Computed values

optB86b-vdW run on bilayer of boron phosphide on WSSe (Se-W-S from the bottom) in AbA Ab stacking, stacking listed bottom to top, anions in uppercase, layers strained to a common in-plane lattice constant (remark: not checked against measurements; sensitive to the choice of valence shells) finished: energy relative to AbA Bc stacking = 45.32 meV per unit cell, interlayer spacing d (between the facing atomic planes) = 3.605 Å